DFT results

compound & system & functional & remark & As 3d core-level shift (CLS) from the mean binding energy inside the In₀.₅Ga₀.₅As in the absence of the defect [eV] \\
\hline
Al2O3 on As-terminated In0.5Ga0.5As(001) & As atom (bonded to 1 Al at 2.47 Å, 1 Ga at 2.53 Å, 1 As at 2.54 Å and 1 In at 2.73 Å; 2.5 Å from the defect's centre; 1.3 Å into the In0.5Ga0.5As from the interface) at an As dangling bond (backed by one Al, one Ga and one In) (charge +1; 1.1 Å into the In0.5Ga0.5As from the interface) in a stack & r²SCAN ΔSCF on HSE06 geometries & atoms' shifts narrowly missed their lab check; one small model of the interface; the alloy is an ordered stand-in; a final state kept from drawing electrons into an empty level & 0.87 \\